Hg3 Se4 Te2 Zn3 [#8], -0.8% biaxial strain in the (100) plane
functional: HSE06
calculated minimum vertical band gap: 0.788 eV
strain energy E_s: 1.093 meV atom⁻¹
average in-plane normal stress (+ tensile, − compressive): -0.605 GPa

niobium gallium carbide MAX phase [#194], -0.5% uniaxial strain along [0001]
functional: BEEF-vdW
mean density of states in a window of roughly ±0.2 eV centred on E_F: 0.450 states/eV per atom
strain energy E_s: 0.222 meV atom⁻¹
σ_uniaxial (tensile > 0): -0.982 GPa

ordered YGa2Sc0.5Al0.5N4 [#38], -3% uniaxial strain along [001], other dimensions held
functional: PBEsol
optical absorption threshold at 10 per micron: 3.192 eV
reflectance at 589 nm: 23.86 %
index of refraction at 589 nm: 2.909
k at 589 nm: 0.049
index of refraction at 193 nm: 2.111
k at 193 nm: 1.968

Cd2 Ga1 Li1 Te4 [#121]
functional: HSE06
remark: doubtful: it includes the strain energy of another functional's geometry
heat of formation: -0.66 eV atom⁻¹

Pb7 S1 Se4 Te2 [#166]
functional: r2SCAN
remark: doubtful
hole effective mass (harmonic mean over directions): 0.143 mₑ

ordered TiSe1.75Te0.25 [#156]
functional: LDA
heat of formation: -1.10 eV atom⁻¹

diiron carbide [#140]
functional: PBEsol+SOC
calculated bandgap energy: 0.00 eV

Au2 Cd1 Se4 Si1 [#31]
functional: M05
optical absorption threshold at 10 per micron: 3.842 eV
reflectance at 589 nm: 20.73 %
index of refraction at 589 nm: 2.672
k at 589 nm: 0.000
index of refraction at 193 nm: 2.314
k at 193 nm: 1.919